Computed values

We ran PBE on FeLaO2S (#123) and found that its density of states within about 0.2 eV of the Fermi energy is 0.578 states/eV per atom, its spin polarisation in the vicinity of the Fermi level is -59.11 % and its maximum site-projected spin moment is 2.818 μ_B.
When Ga2In2PSb3 (#160) is calculated with PBE, the density of states within about 0.2 eV of the Fermi energy is 0.089 states/eV per atom.
We ran PBEsol on CuPt3 (#47) (under 7.5 GPa pressure) and found that its density of states within about 0.2 eV of the Fermi energy is 1.352 states/eV per atom.
When Ge3C2 (Imm2) (at 16 GPa) is calculated with GFN1-xTB (tight binding), the density of states within about 0.2 eV of the Fermi energy is 0.103 states/eV per atom.
When GaBiO2Te (#107) is calculated with PBE, the density of states within about 0.2 eV of the Fermi energy is 0.212 states/eV per atom.
When TaTiSiGe (#47) is calculated with LDA, the density of states within about 0.2 eV of the Fermi energy is 0.483 states/eV per atom.
When ZrSi2NbN4 (Cmmm) is calculated with PBE, the density of states within about 0.2 eV of the Fermi energy is 0.381 states/eV per atom.
When Ni4GeSi3 (#146) (biaxially strained by +0.5% in the (0001) plane) is calculated with PBE, the density of states within about 0.2 eV of the Fermi energy is 0.340 states/eV per atom.